Simulation summary

CsVS2 [C2/c], (001) surface, 10.3 Å film / HSE / magnetization M 0.38 μB/atom
Cu4MnTe3Se [Cm, #8] / HSE / magnetization M 0.38 μB/atom
Ca2VO4(010) [Pbam, #55], 4.6 Å thick film / r²SCAN / magnetization M 0.14 μB/atom
CrPd4Au4 [I4/mmm], (100) surface, 8.4 Å film / BEEF-vdW (remark: not the ground state) / magnetization M 0.41 μB/atom
Nb2CoAl3(10-10) [P6_3/mmc, #194], 4.4 Å thick film / HSE / magnetization M 0.16 μB/atom
CoSi [Pnma] / LDA / magnetization M 0.00 μB/atom
Co2Ni3 [R-3m], (0001) surface, 10.0 Å film / GGA-PBEsol / magnetization M 1.10 μB/atom
elpasolite Rb2NaCuF6 / DD-RSH-CAM / magnetization M 0.20 μB/atom
CrMnFeNi5 [Immm, #71] / PBEsol+SOC (remark: doubtful) / magnetization M 0.68 μB/atom
CoPt8(110) [I4/mmm, #139], 5.8 Å thick film / HSE / magnetization M 0.26 μB/atom
LaPrAg2O5 [Cm, #8] / mBEEF / magnetization M 0.16 μB/atom
VNbO4 [C2/m] / GAM / magnetization M 0.33 μB/atom
BaRuTeO6 [P312, #149] / GGA-PBEsol / magnetization M 0.22 μB/atom
FeCo4 [I4/m], (110) surface, 8.8 Å film / HSE / magnetization M 2.21 μB/atom
Ba2Cu2CoO2SeS [Cmmm, #65] / HSE / magnetization M 0.33 μB/atom
Fe2Pt4Pd3 [C2/m], (100) surface, 8.2 Å film / GGA-PBEsol / magnetization M 0.96 μB/atom